Compound & Symmetry & System & Theory & Result \\
\hline
titanium nitride Ti$_4$N & C2/m, #12 & (20-1) face & the study of adsorption in HSE06 (starting from r²SCAN's structures) & H adsorption energy (HSE06) -1.43 eV \\
scandium hafnium nitride ScHf$_6$N & C2/c, #15 & (001) face & r²SCAN & work function 3.2 eV \\